Simulation summary

1. p(2×2) asymmetric-dimer model of clean Si(100), one impact of a neutral 12 eV He atom, incident along the normal, on a line that passes 1.79 Å from Si at the top and 0.84 Å from Si 1.4 Å below the top, slab at 0 K, at the moment of the greatest force on the projectile: r²SCAN (remark: not checked against measurements; one trajectory, not a mean) potential energy U, with U = 0 for the slab at rest and the projectile infinitely far away 5.99 eV
2. pristine platinum (111) surface, one impact of a neutral 6.8 eV Xe atom, incident axis tilted 30° from the surface normal, two top-layer Pt atoms 1.24 and 1.32 Å off axis, slab T = 0 K, at the time step of largest force on the projectile: PBEsol on r²SCAN geometries (remark: not checked against measurements; one trajectory, not a mean) potential energy U, with U = 0 for the slab at rest and the projectile infinitely far away 2.76 eV
3. pristine molybdenum (110) surface, one impact of a neutral 25 eV Ar atom, incident along the normal, aimed at a point 0.1 Å from the middle of the widest gap between the top atoms, on a line that passes 1.56 Å from Mo at the top and 1.72 Å from Mo at the top, slab at 0 K, at the moment of the greatest force on the projectile: RPBE on r²SCAN geometries (remark: not checked against measurements; one trajectory, not a mean) potential energy U, with U = 0 for the slab at rest and the projectile infinitely far away 14.65 eV
4. MoS2 in the monolayer limit, one impact of a neutral 25 eV Ar atom, incident along the normal, aimed at a point 0.1 Å from the middle of the widest gap between the top atoms, on a line that passes 1.73 Å from S at the top and 1.87 Å from S at the top, slab at 0 K, at the moment of the greatest force on the projectile: RPBE on r²SCAN geometries (remark: not checked against measurements; one trajectory, not a mean) potential energy U, with U = 0 for the slab at rest and the projectile infinitely far away 11.46 eV
5. bare monoclinic HfO2(-111), one impact of a neutral 5 eV F atom, incident along the normal, on a line that passes 0.80 Å from O 1.2 Å below the top and 1.59 Å from Hf 1.2 Å below the top, slab at 0 K, at the moment of the greatest force on the projectile: RPBE on r²SCAN geometries (remark: not checked against measurements; one trajectory, not a mean) potential energy U, with U = 0 for the slab at rest and the projectile infinitely far away 2.66 eV
6. pristine tungsten (100) surface, one impact of a neutral 8 eV He atom, incident along the normal, on a line that passes 0.77 Å from W at the top and 1.23 Å from W 1.5 Å below the top, slab at 0 K, at the moment of the greatest force on the projectile: PBEsol on r²SCAN geometries (remark: not checked against measurements; one trajectory, not a mean) potential energy U, with U = 0 for the slab at rest and the projectile infinitely far away 5.66 eV
7. Cl-terminated Si0.5Ge0.5(100)-(2×1) (one Cl per dimer atom), one impact of a neutral 50 eV Ar atom, incident along the normal, aimed at a point 0.1 Å from the middle of the widest gap between the top atoms, on a line that passes 1.85 Å from Ge 1.2 Å below the top and 0.23 Å from Ge 2.5 Å below the top, slab at 0 K, at the moment of the greatest force on the projectile: RPBE on r²SCAN geometries (remark: not checked against measurements; one trajectory, not a mean) potential energy U, with U = 0 for the slab at rest and the projectile infinitely far away 34.80 eV
8. rearranged form of amorphous Si3N4 with F and NH, one impact of a neutral 25 eV Ar atom, incident along the normal, aimed at a point 0.1 Å from the middle of the widest gap between the top atoms, on a line that passes 0.24 Å from H 1.7 Å below the top and 0.37 Å from N 2.5 Å below the top, slab at 0 K, at the moment of the greatest force on the projectile: PBEsol on r²SCAN geometries (remark: not checked against measurements; one trajectory, not a mean; a learned potential made the glass) potential energy U, with U = 0 for the slab at rest and the projectile infinitely far away 7.65 eV